Simulation summary

Compound, Space group, System, Method, Result
HfTaN2 (11-20) surface, No. 187, thickness t = 7.5 Å, PBE, work function 4.06 eV
MgZnSe2 (10-10) surface, No. 186, thickness t = 10.8 Å, LDA, ionization potential 5.85 eV
SnPt2S6, No. 12, "2D slab, 1 ML", rev-vdW-DF2, calculated band gap 1.43 eV
Ti2Sn2S7Se, No. 156, "V_{Ti}[0] center (next to 6 S), 36 atoms/cell", PBE+D3(BJ), mean outward shift of the defect site's first shell of neighbours -0.189 Å; largest shift of a host atom 0.760 Å